Substitutional Au on the Ta site at the 1/2⟨111⟩ 71° mixed dislocation in Ta [Im-3m, No. 229] (b = 1/2⟨111⟩, ξ ∥ ⟨111⟩, (110) glide plane, defect repeated periodically every 8.5 Å along the line) was studied in PBEsol, where its distance from Au to its nearest atom (at the core) equals 2.63 Å, its Löwdin charge of Au (at the core) equals 0.75 e, its distance of its best site from the core's centre equals 1.4 Å and its excess Voronoi volume of its best site in the clean core equals -4.4 %.
Within r2SCAN, Au_B substitutional defect at a 30° Shockley partial with B core in AsB [F-43m, No. 216] (Burgers vector 1/6⟨112⟩, line along ⟨110⟩, glide plane (111), core structure: glide set, with its core atoms paired along the line, one defect per 13.5 Å of line) is found to have a distance from Au to its nearest atom (at the core, charge 0) of 2.38 Å, a Löwdin charge of Au (at the core, charge 0) of 0.71 e, a distance of its best site from the core's centre (charge 0) of 2.9 Å and an excess Voronoi volume of its best site in the clean core (charge 0) of 6.6 %.